Simulation summary

1. Cu3ZrSi2 [C2/m, monoclinic]: r²SCAN+rVV10 density 6.74 g/cm³, energy above competing phases 36 meV/atom, cohesive energy 5.08 eV/atom, states at Fermi level 0.25 per eV per atom
2. SrMo2O4(AsO4)2 [P21/c]: r2SCAN density 4.33 g/cm³, energy above competing phases 23 meV/atom, cohesive energy 5.09 eV/atom
3. Al3CuCo [P3m1, trigonal]: r2SCAN density 4.87 g/cm³, energy above competing phases -11 meV/atom, cohesive energy 4.26 eV/atom, states at Fermi level 0.24 per eV per atom
4. Al12Mn [Im-3, cubic]: r2SCAN density 3.03 g/cm³, energy above competing phases 3 meV/atom, cohesive energy 3.63 eV/atom, states at Fermi level 0.29 per eV per atom